Task: estimate the r2SCAN meta-GGA result for Sb_Se (next to 1 Cd and 3 Zn) in Cd₂Zn₅S₅Se₂ in R3m, rhombohedral (doped with 12.5% antimony) (remark: doubtful: the moment doesn't fit the electron count, so bands are partly filled on this k-mesh).
Answer: total spin moment per cell 0.778 μB and maximum spin magnetic moment on a single atom 0.215 μB

Q: What does DFT (PBEsol) give for Sc_W in calcium tungsten oxide (CaWO₄) in I4₁/a, tetragonal (substitution level 1/8)?
A: The total spin moment per cell is 3 μB and the maximum spin magnetic moment on a single atom is 0.519 μB.

Q: What does r2SCAN meta-GGA give for Nb_As in Ge₂As₂Te₅ in P3̄m1, trigonal (substitution level 1/8)?
A: The total spin moment per cell is 2 μB and the maximum spin magnetic moment on a single atom is 1.621 μB.

Q: What does PBEsol+U give for neutral V_Sr in strontium iron niobium oxide (Sr₂FeNbO₆) in P2₁/c, monoclinic (cell size N_atoms = 40) (remark: not the ground state; doubtful)?
A: The total spin moment per cell is 18 μB and the maximum spin magnetic moment on a single atom is 3.875 μB.

Q: What does r2SCAN+rVV10 give for Pb_Ga in a sheet of InGaSSe (substitution level 1/9)?
A: The total spin moment per cell is 1 μB and the maximum spin magnetic moment on a single atom is 0.120 μB.

Task: estimate the DFT (PBEsol) result for neutral V_Na (site 2 of 2) in sodium indium chloride (Na₃InCl₆) in R3̄, rhombohedral (cell size N_atoms = 30).
Answer: total spin moment per cell 1 μB and maximum spin magnetic moment on a single atom 0.128 μB

Task: estimate the DFT-LDA result for neutral V_Ga (site 4 of 5) in a sheet of InGa₅TeSe₅ (cell size N_atoms = 36).
Answer: total spin moment per cell 1 μB and maximum spin magnetic moment on a single atom 0.261 μB

Q: What does DFT (PBEsol) give for neutral Srᵢ in sodium strontium copper fluoride (NaSrCuF₆) in P312, trigonal (cell size N_atoms = 27)?
A: The total spin moment per cell is 4 μB and the maximum spin magnetic moment on a single atom is 1.115 μB.

Q: What does DFT (PBEsol) give for Zn_Ga in GaAl₄As₂Sb₃ in R3m, rhombohedral (doped with 25% zinc) (remark: doubtful: the moment doesn't fit the electron count, so bands are partly filled on this k-mesh)?
A: The total spin moment per cell is 0.513 μB and the maximum spin magnetic moment on a single atom is 0.044 μB.

Q: What does r2SCAN meta-GGA give for Na_Ba (9-fold site) in barium zirconium oxide (Ba₄Zr₃O₁₀) in I4/mmm, tetragonal (substitution level 1/8)?
A: The total spin moment per cell is 0.998 μB and the maximum spin magnetic moment on a single atom is 0.106 μB.

Task: estimate the AM05 result for boron-site zinc in β-NaBH4 in P4_2/nmc (substitution level 1/8).
Answer: total spin moment per cell 1 μB and maximum spin magnetic moment on a single atom 0.160 μB

Task: estimate the DFT (PBEsol) result for a neutral In vacancy in Y2InAlN4 in Pm (32-atom cell).
Answer: total spin moment per cell 3 μB and maximum spin magnetic moment on a single atom 0.516 μB

Task: estimate the MS-B86bl result for neutral Fᵢ in cesium chromium telluride (CsCrTe₂) in R3m, rhombohedral (cell size N_atoms = 28).
Answer: total spin moment per cell 20.01 μB and maximum spin magnetic moment on a single atom 3.300 μB

Task: estimate the HLE17 result for Fe_Al in 3R-CuAlO₂ (substitution level 1/16).
Answer: total spin moment per cell 4.991 μB and maximum spin magnetic moment on a single atom 3.994 μB

Task: estimate the rVV10 result for neutral Cuᵢ in beryllium yttrium chromium sulfide (BeY₃CrS₇) in P6₃, hexagonal (cell size N_atoms = 24) (remark: not the ground state; doubtful: the moment doesn't fit the electron count, so bands are partly filled on this k-mesh).
Answer: total spin moment per cell 5.502 μB and maximum spin magnetic moment on a single atom 2.583 μB

Q: What does r2SCAN+rVV10 give for a neutral Te vacancy (3-fold site) in CsMnTe2 in P-1 (32-atom cell) (remark: doubtful: the moment doesn't fit the electron count, so bands are partly filled on this k-mesh)?
A: The total spin moment per cell is 1.399 μB and the maximum spin magnetic moment on a single atom is 4.385 μB.